Computed values

* rubidium potassium thallium bromide RbK₂TlBr₄ [P2/m, monoclinic], +2.4% (001) biaxial strain: PBEsol calculated electronic band gap 3.59 eV
* NaLiCdTiO₄ [I4̄, tetragonal], +1.5% (001) biaxial strain: CHGNet 0.3.0 (machine-learned potential) volume 14.1 Å^3/atom
* KNa2TlBr2Cl2 [P2/m]: PET-OMat-S+D3(BJ) (machine-learned potential) volume 28.6 Å^3/atom
* zirconium tin carbide ZrSn₂C₃ [Imm2, orthorhombic]: r2SCAN frequency of the lowest Γ-point optical mode (negative values denote imaginary frequencies) 123.0 cm⁻¹, lattice thermal conductivity at room temperature, averaged over x, y and z 61.23 W/(m K), mean phonon thermal conductivity κph at room temperature, excluding phonon-isotope scattering 82.78 W/(m K)
* strontium hafnium vanadium oxide SrHfV₂O₈ [C2/m, monoclinic]: HSE12s+SOC calculated electronic band gap 5.07 eV
* molybdenum tantalum vanadium carbide Mo₂TaVC₂ [Cm, monoclinic]: PBEsol ρ(300 K) 27.0 μΩ·cm
* Zn2SnSe4 [I-4]: HSE06 frequency of the lowest Γ-point optical mode (negative values denote imaginary frequencies) 71.98 cm⁻¹
* PtRh₃ intermetallic [Pmm2, orthorhombic]: HSE12s volume 14.0 Å^3/atom
* Mg4SSeTe2 [R3m]: PBEsol volume 28.6 Å^3/atom
* BaSr3Cl4F4 [I4mm]: PBEsol C11 98.10 GPa, C12 24.32 GPa, C13 27.49 GPa, C33 79.67 GPa, C44 15.70 GPa
* PtIn₂ intermetallic [I4/mcm, tetragonal]: vdW-DF-cx (remark: doubtful) near-Fermi-level density of states (DOS, window half-width ≈ 0.2 eV) 0.378 states/eV per atom
* RbZn₂BO₃Cl₂ [R32, rhombohedral]: HSE06 calculated lowest direct band-gap energy E_dir 5.972 eV
* NiAu₃ intermetallic [P4/mmm, tetragonal], -3% (001) biaxial strain: HSE06 calculated electronic band gap 0.00 eV
* AgZn₅ intermetallic [P6̄2m, hexagonal]: OFR2 near-Fermi-level density of states (DOS, window half-width ≈ 0.4 eV) 0.179 states/eV per atom
* osmium silver oxide OsAgO₄ [I4̄, tetragonal]: PBEsol (remark: doubtful) volume 19.5 Å^3/atom
* indium gallium arsenide InGa₄As₅ [I4̄m2, tetragonal]: GW (G0W0@r²SCAN) calculated electronic band gap 1.18 eV; vs experiment: Ga0.8In0.2As (alloy, F-43m): band gap 1.13 eV (film, 300 K, direct, epitaxial single crystal on (100) GaAs, n = 1e17 to 1e18 cm-3, electroreflectance)
* Nb10MnRe [I4/mmm]: PBEsol calculated electronic band gap 0.00 eV
* SrMg₄Sc intermetallic [F4̄3m, cubic], uniaxial strain ε = +0.8% along [110]: r2SCAN near-Fermi-level density of states (DOS, window half-width ≈ 0.2 eV) 0.744 states/eV per atom, ΔE vs. the undeformed cell 0.352 meV/atom, uniaxial stress σ (positive in tension) 0.474 GPa
* Cs₄AuHCl₂ [P2/m, monoclinic], uniaxial strain ε = +1% along [010]: optB86b-vdW calculated lowest direct band-gap energy E_dir 2.371 eV
* calcium cadmium phosphide Ca₃Cd₂P₄ [C2/m, monoclinic]: PBEsol (remark: without LO-TO splitting) highest-frequency Γ mode without LO–TO splitting 393 cm⁻¹
* MgCu₂SiO₃Se [Cm, monoclinic]: r2SCAN volume 14.4 Å^3/atom
* Mo2Ru3Al2Rh [Amm2]: r2SCAN ρ(300 K) 44.3 μΩ·cm
* stannite Cu₂ZnSiTe₄ [I4̄2m, tetragonal], -1.2% (100) biaxial strain: HISS+SOC calculated electronic band gap 1.19 eV; vs experiment: unstrained Cu2ZnSiTe4 (tetragonal, I-42m): band gap 1.47 eV
* B₄P₃Sb [Amm2, orthorhombic]: HSE06 calculated lowest direct band-gap energy E_dir 1.224 eV
* mercury oxide HgO₂ [Pa3̄, cubic], at 10 gigapascals: MACE-MPA-0 (machine-learned potential) (remark: without LO-TO splitting) highest-frequency Γ mode without LO–TO splitting 739 cm⁻¹
* BaSrZn2SiAl [P3m1]: PET-MAD-S 1.6 (machine-learned potential) (remark: without LO-TO splitting) highest-frequency Γ mode without LO–TO splitting 254 cm⁻¹
* HgGaAsS [R3m, rhombohedral]: r2SCAN volume 24.2 Å^3/atom
* WCrSi₂C₄ [P3m1, trigonal]: HSE06 near-Fermi-level density of states (DOS, window half-width ≈ 0.2 eV) 0.160 states/eV per atom, spin polarization P close to the Fermi level 64.33 %, maximum atom-resolved spin moment 2.311 μB
* RbCaH3 [Pm-3m]: M06-SX calculated electronic band gap 4.93 eV
* Mn₂FeNi intermetallic [Pmm2, orthorhombic]: r2SCAN volume 10.2 Å^3/atom
* LaGa2Si2 [P-3m1]: PET-OMat-S (machine-learned potential) bulk modulus 62 GPa
* BaCaAuAs [F-43m]: PBEsol C44 13.65 GPa, Poisson's ratio (Voigt–Reuss–Hill average) 0.316, aggregate compressional wave velocity VP 3.272 km/s, S-wave velocity of the polycrystalline material 1.697 km/s, θD from elastic constants 189.2 K